DFT results

With PBEsol, we obtain for the (1 0 0) YCoSn surface (Pnma, #62) (14.4 Å thick film) a work function of 4.3 eV. With HSE06, we obtain for a film with its surfaces parallel to the (10-10) planes of GdPdAl (ca. 12 Å thick) a work function of 2.9 eV. With rMS-RPBEl, we obtain for the (11-20) Pt2NiSi4 surface (R-3m, #166) (9.4 Å thick film) a work function of 4.8 eV. Calculations on the (1 0 0) CaBe2Ge2-type SrPd2Sb2 surface (13.9 Å thick film) with r2SCAN yield a work function of 4.1 eV.